Calculated properties

With DFT (r2SCAN), we obtain for the (001) Sc5CN4 surface (I4/m, No. 87) (9.0 Å thin film) an E_vac − EF of 4.18 eV. Calculations on the (10-10) BaPd2Au surface (R-3m, No. 166) (4.0 Å thin film) with DFT (PBEsol) yield an E_vac − EF of 3.38 eV. With hybrid DFT (HSE06), we obtain for the (100) YCu2Si2 surface (I4/mmm, No. 139) (3.9 Å thin film) (remark: doubtful) an E_vac − EF of 4.06 eV. With hybrid DFT (HSE06), we obtain for a (110) film of PtAg (about 8 Å thick ({100} on the underlying cubic axes), with Cd for the outermost Ag) (remark: doubtful) an E_vac − EF of 4.60 eV. With hybrid DFT (HSE06), we obtain for a slab model of the (0001) surface of Au3Cu (~12 Å slab cut parallel to {0001} of the hexagonal parent structure, with Pd occupying the outermost Au sites) an E_vac − EF of 4.94 eV. Calculations on a slab model of the (001) surface of SrPd5Bi2 (ca. 12 Å thick, in the ordered crystal's own setting, outermost Bi sites occupied by Sb) with SCAN+rVV10 yield an E_vac − EF of 4.81 eV. Calculations on a slab model of the (10-10) surface of VAl5 (t_film ≈ 13 Å, surface ∥ parent {11-20}_hex, Ga replacing the outermost Al) with DFT (r2SCAN) (remark: doubtful) yield an E_vac − EF of 3.99 eV. With DFT (PBEsol), we obtain for the (110) MgRh3In2 surface (P4/mmm, No. 123) (4.5 Å thin film) an E_vac − EF of 4.38 eV. Calculations on a slab model of the (100) surface of Nb2Se (ca. 14 Å thick, outermost niobium exchanged for tantalum) with DFT (PBEsol) yield an E_vac − EF of 4.04 eV. With hybrid DFT (HSE06), we obtain for the (100) surface of Ni8Sb (I4/mmm) (11.3 Å film) (remark: doubtful) an E_vac − EF of 3.81 eV. Calculations on the (101) La5Cu4Zn surface (P4/mmm, No. 123) (10.6 Å thin film) with vdW-DF yield an E_vac − EF of 2.39 eV. With DFT (r2SCAN), we obtain for the (100) surface of PdCu5 (Cmmm) (7.3 Å film) an E_vac − EF of 4.66 eV. With DFT (r2SCAN), we obtain for the (110) Rh5Zn4Si surface (P4/mmm, No. 123) (4.2 Å thin film) an E_vac − EF of 4.81 eV. With DFT (r2SCAN), we obtain for the (10-10) SrAu2Ga surface (P63/mmc, No. 194) (11.7 Å thin film) an E_vac − EF of 3.37 eV. Calculations on the (11-20) BaTiH4 surface (R-3m, No. 166) (6.9 Å thin film) with DFT (PBEsol) yield an E_vac − EF of 1.57 eV. With MS-PBEl, we obtain for the (11-20) SrPdP surface (P-6m2, No. 187) (8.2 Å thin film) an E_vac − EF of 3.21 eV.